amorphous HfO2 between Ti3AlC(001) electrodes, Al atom (bonded to 1 O at 1.84 Å and 8 Ti at 2.67 to 3.21 Å; bonded to the added O; 4.1 Å into the electrode from the electrode's outer plane) at interstitial O (4.0 Å into the electrode from the electrode's outer plane) in a stack by LAK ΔSCF on r2SCAN geometries (remark: atoms' shifts narrowly missed their lab check; one small model of the interface; the stack's own moments are left out) => Al 2p BE (vs. EF, calibrated to one measured line) 72.67 eV